First-principles data

Task: estimate the HSE result for a defect pair of Hf-site Ti and N in an interstitial position (Ti_Hf–Nᵢ) in monoclinic HfO₂ (P2₁/c) (charge 0, spin 1/2, about C1 symmetry, nucleus: Hf with 7 O at 2.05 to 2.54 Å and 1 N at 2.45 Å, 2.45 Å from the atom with the most spin) (remark: hardly checked against measurements for such a metal; this charge is never the stable one; the isotropic part lacks core polarization).
Answer: isotropic hyperfine coupling constant of ¹⁷⁷Hf 4.92 MHz and dipolar ¹⁷⁷Hf hyperfine coupling constant T (A∥ = a_iso + 2T) 2.27 MHz